Formula, Symmetry, System, Functional, Result
Pb2CuWO6, No. 225, using the Pb2MnWO6 cell parameters, r²SCAN, average DOS within approximately ±0.2 eV of the Fermi level 0.219 states/eV per atom; spin polarisation in the vicinity of the Fermi level -100 %; maximum spin magnetic moment on a single atom 0.677 Bohr magnetons
ordered Ga2S0.5Te2.5, No. 12, -, GGA-PBEsol, average DOS within approximately ±0.2 eV of the Fermi level 0.393 states/eV per atom
Cr2NiIr5, I4/mmm, -, r²SCAN, average DOS within approximately ±0.2 eV of the Fermi level 0.934 states/eV per atom; spin polarisation in the vicinity of the Fermi level 35.92 %; maximum spin magnetic moment on a single atom 2.525 Bohr magnetons
Hg3SnSeTe3, R3m, -, HSE, average DOS within approximately ±0.2 eV of the Fermi level 0.300 states/eV per atom